Calculated properties

crystal	symmetry	theory	elastic stiffness constant C11 [GPa]	elastic stiffness constant C12 [GPa]	elastic stiffness constant C44 [GPa]
LuRh	Pm-3m	r2SCAN meta-GGA	214	95.3	53.8